DFT-PBEsol gives ordered MgSe₀.₇₅S₀.₂₅ (space group No. 221) a mean electronic relative permittivity of 6.319, a long-wavelength refractive index (mean over directions) of 2.514 and a birefringence (extraordinary less ordinary index) of 0.000.

vdW-DF-cx predicts that a substitutional Pt impurity at the Rh site in CdRh₂O₄ (space group No. 141) (1 in 8) has a substitution energy of 1.7 eV.

r2SCAN+SOC predicts that the (110) facet of TiNbWAl (space group No. 216) (11.2 Å film) has a surface energy of 2.3 J/m².

DFT-HSE06 gives half-Heusler ZrNiGe (space group No. 216) a calculated smallest direct gap of 1.437 eV and a hole mass (harmonic mean over directions) of 0.484 m_e.

PET-OMat-S (machine-learned potential) predicts that MnFe₂Ni (space group No. 139) has a formation energy of 0.0 eV per atom.

LMBJ predicts that a neutral missing N atom (site 3 of 6) in ordered Sc₀.₅In₀.₃₇₅Al₀.₁₂₅N (space group No. 25) (32-atom cell) (remark: doubtful) has a calculated widest gap near the Fermi level of 0.806 eV.

DFT (LDA) predicts that the (112̄0) facet of UCuGe (space group No. 187) (10.2 Å film) has a density of states within about 0.2 eV of the Fermi level of 2.848 states/eV per atom, a spin polarisation near the Fermi level of 69.92 % and a largest spin moment on one atom of 2.048 μB.

HSEsol predicts that a slab cut parallel to the (001) plane of Ti₂MoGe₂Si₄ (about 13 Å thick (on the ordered crystal's own axes), with Pt for the outermost Si) has a density of states within about 0.2 eV of the Fermi level of 0.476 states/eV per atom.

DFT-r2SCAN gives a neutral missing S atom (next to 1 Co and 3 Cr) in CuCoCr₄S₈ (space group No. 216) (28-atom cell, from the pure elements) a formation energy of 2.8 eV.

r2SCAN+D3(BJ) predicts that a neutral missing S atom (next to 1 V and 2 W) in NbWV₂S₈ (space group No. 25) (24-atom cell, from the pure elements) (remark: doubtful: it includes the strain energy of another functional's geometry) has a formation energy of 3.4 eV.

DFT-r2SCAN gives the (110) facet of RbK₂P (space group No. 225) (8.4 Å film) an ionization potential of 2.5 eV.

DFT-r2SCAN gives the (11-20) surface of SrAgCu2 (space group R3m) (6.4 Å film) a mean distance to the nearest neighbour of 2.653 Å, a distance between the film's outermost nuclei of 4.479 Å and a shortest distance between two atoms of 2.431 Å.

rVV10 gives a substitutional Ca impurity at the Ti site in cubic titanium disulfide (1 in 16) (remark: doubtful: it includes the strain energy of another functional's geometry) a substitution energy of 1.3 eV.

SCAN predicts that a substitutional Al impurity at the Ni site (14-fold site) in dinickel germanide (space group No. 194) (8.33% Al) has a density of states within about 0.4 eV of the Fermi level of 0.451 states/eV per atom.

PBEsol+D3 predicts that the (10-10) surface of Rb2NaP (space group P63/mmc) (18.2 Å film) (remark: doubtful: it includes the strain energy of another functional's geometry) has a surface energy of 0.6 J/m².

DFT-PBEsol gives the (101) facet of LiLuS₂ (space group No. 141) (9.5 Å film) a surface energy of 0.6 J/m².

DFT-r2SCAN predicts that the (001) facet of Ti₃Ga (space group No. 59) (10.2 Å film) has a work function of 4.0 eV.

DFT-r2SCAN predicts that a substitutional Zn impurity at the In site (site 3 of 3) in ordered In₀.₃₇₅Ga₀.₆₂₅P₀.₂₅As₀.₇₅ (space group No. 1) (1 in 6) has a calculated widest gap near the Fermi level of 0.508 eV and a calculated gap between filled and empty levels of 0.000 eV.

DFT-HSE06 predicts that the (11-20) surface of IrRhCoNi (space group R3m) (6.6 Å film) has a calculated band gap of 0.0 eV.

r2SCAN+rVV10 gives the (11-20) surface of Hf4SbAs2P (space group P-6m2) (5.6 Å film) (remark: doubtful: it includes the strain energy of another functional's geometry) a surface energy of 1.7 J/m².

DFT-r2SCAN predicts that the (101) surface of Ti3IrCo2 (space group P4/mmm) (8.4 Å film) has a density of states within about 0.2 eV of the Fermi level of 0.613 states/eV per atom, a spin polarisation near the Fermi level of 43.37 % and a largest spin moment on one atom of 1.415 μB.

DFT-PBEsol gives BaAu₂GaSi (space group No. 129) a formation energy of -0.6 eV per atom.

DFT-PBEsol gives a neutral missing Al atom (site 3 of 6) in GaAl₆P₆As (space group No. 160) (42-atom cell) (remark: doubtful: the moment doesn't fit the electron count, so bands are partly filled on this k-mesh) a net spin moment of the cell of 0.753 μB and a largest spin moment on one atom of 0.240 μB.

r2SCAN+rVV10 predicts that the (11-20) surface of TiV2NiSi2 (space group R-3m) (5.5 Å film) (remark: doubtful: it includes the strain energy of another functional's geometry) has a surface energy of 1.8 J/m².